Ca2ScO3 (space group Immm, #71) was studied in r²SCAN, where its electrical resistivity of a square nanowire 8 nm wide at 300 K (r2SCAN, with any SOC correction) equals 38.5 μΩ-cm, its τ_Drude (300 K, r2SCAN, SOC-corrected where applicable) equals 11.5 fs, its r2SCAN Ziman electron-phonon resistivity at 77 K, SOC-corrected where applicable equals 1.28 μΩ-cm, its plasma energy ħω_p calculated with r2SCAN, including any SOC shift equals 4.23 eV, its temperature coefficient of the phonon-limited resistivity at 300 K (r2SCAN, with any spin-orbit correction) equals 0.442 % per K and its resistivity anisotropy ρ_max/ρ_min equals 1.17.